When HgCd5O6 (C2/m) is calculated with DFT (r2SCAN), the states at the Fermi level is 0.046 per eV per atom.
We ran DFT (r2SCAN) on Ti4CrPd3 (P4/mmm, no. 123) and found that its states at the Fermi level is 0.68 per eV per atom.
We ran DFT (r2SCAN) on CeAc4N5 (I4, no. 79) and found that its states at the Fermi level is 0.38 per eV per atom.
When La2Pd4AgGa3 (P-4m2, no. 115) is calculated with DFT (r2SCAN), the states at the Fermi level is 0.56 per eV per atom.
When Ca8Pd2Ag (Cm, no. 8) is calculated with DFT (r2SCAN), the states at the Fermi level is 0.68 per eV per atom.
We ran DFT (r2SCAN) on Pd2Au5Zn5 (C2/m) and found that its states at the Fermi level is 0.27 per eV per atom.
We ran DFT (r2SCAN) on Y2NiPtC (P4/mmm) and found that its states at the Fermi level is 0.46 per eV per atom.
When La5N4F (Immm, no. 71) is calculated with DFT (r2SCAN), the states at the Fermi level is 0.25 per eV per atom.
When Pd7GeSb2 (I4/mmm, no. 139) is calculated with DFT (r2SCAN), the states at the Fermi level is 0.23 per eV per atom.
We ran DFT (r2SCAN) on CaAg2Al (R-3m) and found that its states at the Fermi level is 0.39 per eV per atom.
When Ca2Au2In3Ga (Cm, no. 8) is calculated with DFT (r2SCAN), the states at the Fermi level is 0.27 per eV per atom.
When Ce2Rh2Tl (P4/mbm, no. 127) is calculated with DFT (r2SCAN), the states at the Fermi level is 1.24 per eV per atom.